Simulation summary

Cd$_7$Se$_5$Te$_2$ [I$\bar{4}$m2] was studied in r²SCAN, where its unit cell dimension a equals 4.434 Å and its cell length c equals 43.55 Å.

AgAs$_2$In$_3$S$_2$ [P$\bar{4}$m2] was studied in r²SCAN, where its unit cell dimension a equals 4.224 Å and its cell length c equals 11.89 Å.

Within r²SCAN, niobium substituting for silicon in Co$_2$HfSi$_2$ [I4/mmm] (site fraction 1/10) is found to have a unit cell dimension a of 3.730 Å, a cell length c of 9.698 Å, a ⟨d$_{NN}$⟩ (dopant site, 5-fold coordination) of 2.331 Å and a ΔV/V (per-atom volumes) of 3.245 %.

Within r²SCAN, rhodium substituting for titanium in C54 titanium disilicide [Fddd] (site fraction 1/12) is found to have a unit cell dimension a of 4.750 Å, a unit-cell parameter b of 8.220 Å, a cell length c of 8.515 Å, a ⟨d$_{NN}$⟩ (dopant site, 10-fold coordination) of 2.691 Å and a ΔV/V (per-atom volumes) of -0.760 %.